Simulation summary

Crystal	Space group	Case	Method	Result
HfNbSnS6	R3	-	hybrid DFT (HSE06)	N(E) within ~0.2 eV of E<sub>F</sub> 0.165 states/eV per atom
CrPd3	I4/mmm	-0.8% biaxial strain in the (001) plane	DFT (r2SCAN)	N(E) within ~0.2 eV of E<sub>F</sub> 1.240 states/eV per atom; degree of spin polarisation around E<sub>F</sub> 66.01 %; largest atomic spin magnetic moment 3.513 μB
YRh<sub>2</sub>GaGe	P4/nmm, no. 129	-	DFT-PBEsol	N(E) within ~0.2 eV of E<sub>F</sub> 0.613 states/eV per atom
Al<sub>3</sub>P<sub>2</sub>As	Immm, no. 71	-	DFT-PBEsol	N(E) within ~0.2 eV of E<sub>F</sub> 0.335 states/eV per atom